Simulation summary

transition-state theory on rev-vdW-DF2//r²SCAN+rVV10 run on Ru(10-10) with a terrace F coverage of 1.1 nm⁻², etch step *RuO2F + *F → RuO2F2(g) (the Ru is an adatom, and takes F from the terrace), 0.92 nm² cell (remark: not checked against measurements; a higher saddle may lie on the way; its electronic state is in doubt; r2SCAN+rVV10's magnetism here may be an artefact; the initial surface has a lower form; the products lie above the transition state) finished: log10 of the rate coefficient for barrier crossing in s⁻¹ at 25 °C = -9.6, log10 of the rate coefficient for barrier crossing in s⁻¹ at 250 °C = -0.1, log10 of the rate coefficient for barrier crossing in s⁻¹ at 600 °C = 4.9
TASK on r²SCAN geometries run on InGaZnO4 (space group R3m) with 4% Ta substitution on the In sublattice (4.9×10²⁰ cm⁻³), crystal with Ga and Zn in separate layers, periodic array of neutral dopants, at the undoped r2SCAN lattice, no spin-orbit coupling (remark: not checked against measurements; the Fermi level is uncertain) finished: Fermi level relative to the conduction band minimum = 0.955 eV